Simulation summary

Crystal, Space group, Case, Method, Remark, Engineering shear strain at the peak stress [%]
hexagonal niobium disilicide (NbSi2), P6_222, "C40 structure, in shear on (0001) along [01-10], other stresses relaxed", r²SCAN, not checked against measurements, 21